crystal & case & theory & remark & result \\
\hline
MeOH adsorbed on hydroxylated bixbyite Y2O3(111), with 3.1 bridging OH per nm² & coverage 0.52 per nm², intact & r2SCAN+rVV10 & a bond of the surface opens & net Bader charge on the adsorbate -0.06 e; vacuum level shift on adsorption -0.02 eV \\
iPr-amd adsorbed on Ni/Si-terminated NiSi(111) & iPr-amd: N,N'-diisopropylacetamidinate & rev-vdW-DF2 & - & net Bader charge on the adsorbate -1.92 e; work function change on adsorption (one adsorbate per 1.54 nm²) -0.70 eV; highest harmonic wavenumber of the adsorbate 3029 cm-1 \\
CH₃CH₂C(ads) on TiN(100) with N/Ti termination & - & rev-vdW-DF2 & - & net Bader charge on the adsorbate -0.26 e; work function change on adsorption (one adsorbate per 1.07 nm²) -0.01 eV; highest harmonic wavenumber of the adsorbate 3008 cm-1 \\
Cl₂/α-Al₂O₃(0001) adsorption system, fluorinated surface with 15.3 bridging fluorine atoms/nm² & adsorbed without dissociation, 0.73/nm² & r2SCAN+rVV10 & - & net Bader charge on the adsorbate 0.01 e; vacuum level shift on adsorption -0.01 eV \\
cyclo-CCHCHCHCH adsorption structure on Mo(110) & - & rev-vdW-DF2 & - & net Bader charge on the adsorbate -0.98 e; work function change on adsorption (one adsorbate per 1.12 nm²) -0.52 eV; highest harmonic wavenumber of the adsorbate 3118 cm-1 \\
PH2 adsorbed on Al-terminated RuAl(100) & - & rev-vdW-DF2 & - & net Bader charge on the adsorbate -0.87 e; work function change on adsorption (one adsorbate per 1.07 nm²) 0.17 eV; highest harmonic wavenumber of the adsorbate 2270 cm-1 \\
SiPh(OMe)3 adsorbed on bare Co(0001) & adsorbed without dissociation, 0.68/nm² & r2SCAN+rVV10 & - & net Bader charge on the adsorbate -0.71 e; work function change on adsorption -1.58 eV; magnitude of the adsorbate's Hirshfeld spin moment 0.39 μB \\
cyclo[CH(SiI)CHCHCHCH] adsorbed on the Si-terminated (011) surface of MnP-type RhSi (b < a < c) & - & rev-vdW-DF2 & - & net Bader charge on the adsorbate -0.73 e; work function change on adsorption (one adsorbate per 1.58 nm²) -0.44 eV; highest harmonic wavenumber of the adsorbate 3106 cm-1 \\
Si₂ adsorbate on PtSi(011) with Si termination, indexed with axes b < a < c & - & rev-vdW-DF2 & - & net Bader charge on the adsorbate 0.69 e; work function change on adsorption (one adsorbate per 1.58 nm²) -0.13 eV; highest harmonic wavenumber of the adsorbate 360 cm-1 \\
atomic O adsorbed on Ru(0001) precovered with 1.9 chd per nm² & 1.59 nm² cell, chd: 1,3-cyclohexadiene & rev-vdW-DF2 & - & net Bader charge on the adsorbate -0.89 e; work function change on adsorption 0.14 eV; highest harmonic wavenumber of the adsorbate 459 cm-1 \\
TiCl2 adsorbed on Si-terminated C54-TiSi2(111) & - & rev-vdW-DF2 & some starts fell apart, so it may be short-lived & net Bader charge on the adsorbate 0.19 e; work function change on adsorption (one adsorbate per 1.36 nm²) 0.40 eV; highest harmonic wavenumber of the adsorbate 402 cm-1 \\
N₂H₄ on AlN(0001) with the top Al atoms 75% NH₂- and 25% NH₃-covered & adsorbed without dissociation, 1.00/nm² & r2SCAN+rVV10 & the slab has an unscreened polarization field & net Bader charge on the adsorbate 0.01 e; vacuum level shift on adsorption -0.44 eV \\
benzotriazole adsorbed on Si0.5Ge0.5(100)-(2×1), with one H on each dimer atom & adsorbed without dissociation, 0.82/nm² & r2SCAN+rVV10 & one random arrangement of the alloy & net Bader charge on the adsorbate -0.01 e; vacuum level shift on adsorption -0.01 eV \\
SiH₃(NiPr₂) on β-Si₃N₄(0001) with surface coverages of 6.0 NH₂/nm² and 6.0 NH/nm² & adsorbed without dissociation, 0.67/nm² & r2SCAN+rVV10 & - & net Bader charge on the adsorbate -0.01 e; vacuum level shift on adsorption -0.06 eV \\
aniline adsorbed on bare GaN(10-10) & adsorbed without dissociation, 1.01/nm² & r2SCAN+rVV10 & - & net Bader charge on the adsorbate 0.12 e; vacuum level shift on adsorption -1.17 eV \\
Pt(MeCp)Me3 adsorbed on bare Rh(111) & adsorbed without dissociation, 1.01/nm² & r2SCAN+rVV10 & partly dissociated, with a bond stretched by over 18% & net Bader charge on the adsorbate -0.31 e; work function change on adsorption -1.00 eV \\
cyclo[CH2CHCHCHCHCH] adsorbed on Ni(111) & - & rev-vdW-DF2 & - & net Bader charge on the adsorbate -0.28 e; work function change on adsorption (one adsorbate per 0.85 nm²) -1.20 eV; highest harmonic wavenumber of the adsorbate 3041 cm-1 \\
ZrCl₄ adsorbate on the (101) surface of α-cristobalite SiO₂ bearing 2.4 Me3SiO– and 2.4 OH groups per nm² & adsorbed without dissociation, 0.61/nm² & r2SCAN+rVV10 & distant slab atoms move, so it may depend on the cell's size; one of several forms of this termination & net Bader charge on the adsorbate -0.02 e; vacuum level shift on adsorption 0.47 eV \\
Al(CH₃)₃ adsorbate on the NiAl(110) slab with mixed Al–Ni termination and a pre-existing adlayer of 8.5 CO units per nm² & simulation cell of 0.94 nm² in the surface plane & rev-vdW-DF2 & it may split as it lands & net Bader charge on the adsorbate 0.07 e; work function change on adsorption 0.23 eV; highest harmonic wavenumber of the adsorbate 3011 cm-1 \\
WCl₆ on a distorted clean cubic TaN(100) surface & adsorbed without dissociation, 0.65/nm² & r2SCAN+rVV10 & the thin slab distorts; the surface is metastable, as it has a lower form; at best metastable, as a reacted form is lower in r2SCAN+rVV10 & net Bader charge on the adsorbate -1.45 e; work function change on adsorption 1.85 eV; magnitude of the adsorbate's Hirshfeld spin moment 1.88 μB \\
NH₃ on H-terminated Si(110), all top-layer Si dangling bonds capped by H & adsorbed without dissociation, 0.80/nm² & r2SCAN+rVV10 & - & net Bader charge on the adsorbate 0.01 e; vacuum level shift on adsorption -0.41 eV \\
cyclo[CH2CH2CHCHCH] adsorbed on Al/Ir-terminated IrAl(110) & - & rev-vdW-DF2 & - & net Bader charge on the adsorbate -0.29 e; work function change on adsorption (one adsorbate per 1.02 nm²) -0.77 eV; highest harmonic wavenumber of the adsorbate 3070 cm-1 \\
SiH3(NiPr2) adsorbed on bare monoclinic ZrO2(-111) & coverage 0.75 per nm², intact & r2SCAN+rVV10 & - & net Bader charge on the adsorbate 0.18 e; vacuum level shift on adsorption -0.23 eV \\
[Al(NMe2)3]2 adsorbed on bare Cu(111) & adsorbed without dissociation, 0.67/nm² & r2SCAN+rVV10 & - & net Bader charge on the adsorbate 0.07 e; work function change on adsorption -1.48 eV \\